Simulation summary

| compound | space group | system | theory | calculated VBM–CBM gap [eV] |
|---|---|---|---|---|
| C6H11AuCl2S3 | P212121, No. 19 | +2% strain along [001], no Poisson relaxation | DD-RSH-CAM | 6.4 |
| MnBr3 | R-3 | no spin | PBE0-1/3 | 4.2 |